First-principles data

Formula; Space group; Method; net magnetic moment μ [Bohr magnetons per atom]
Ta5Sb4; I4/m, #87; r²SCAN; 0.00
Hf3Pt4Sb4; P-43m; r²SCAN; 0.00
Li2BiSe2Br; R3m, #160; r²SCAN; 0.00
NaScS2; R-3m, #166; r2SCAN+rVV10; 0.00
W3P; I-42m; r²SCAN; 0.00
NaTl-type LiZn; Fd-3m, #227; r²SCAN; 0.00
Al2TaO4(PO4); P2221, #17; r2SCAN+rVV10; 0.00
KRu2P2; I4/mmm, #139; r2SCAN+rVV10; 0.00
RaAuH2; I4/mcm, #140; r2SCAN+rVV10; 0.00
Y2Zr3O9; P1, #1; HSE06; 0.00
AsSCl; P21/c, #14; rev-vdW-DF2; 0.00
Li4PCl; I41/a, #88; r²SCAN; 0.00
YPaO4; I41/amd; r²SCAN; 0.00
TeI (tellurium monoiodide); R-3m, #166; r²SCAN; 0.00
chalcopyrite AGSe; -; r2SCAN+D4; 0.00
V2Re2RuSi; Cmmm, #65; PBEsol; 0.00
Sc2Zr2MoTc7; R3m; r²SCAN; 0.00
SrCaSn2S4; P4mm, #99; r²SCAN; 0.00
Sr(BF4)2; I4/m; r2SCAN+rVV10; 0.00
Ba3AgO4F; C2/m, #12; r2SCAN+rVV10; 0.00
GaAlTe4; Cm, #8; HSE06+D3; 0.00
Ca2PdH5; Immm, #71; r2SCAN+rVV10; 0.00
BaZnH4; F-43m, #216; r²SCAN; 0.00
CaB2O4 (calcium metaborate); C2/c, #15; r²SCAN; 0.00